Computed values

carbon on the oxygen site with added hydrogen near the interface of a-Al₂O₃ on a-In₃GaZn₂O₈, d_int = 2.3 Å (in a-In₃GaZn₂O₈, from interface #1) by HSE06 hybrid DFT (remark: one site in one model; shallow levels aren't counted; the passivant doesn't stay bonded at the defect; includes a wider rearrangement of the stack; its depth differs with its charge) -> lowest-formation-energy charge state across the whole amorphous In₃GaZn₂O₈ band gap 7 e
near-interface Sn_In in an a-HfO₂/a-In₃GaZn₂O₈ stack, 4.0 Å deep in the a-In₃GaZn₂O₈ layer measured from interface 2, bonded to 5 O by r2SCAN meta-GGA (remark: one site in one model; shallow levels aren't counted) -> lowest-formation-energy charge state across the whole amorphous In₃GaZn₂O₈ band gap 1 e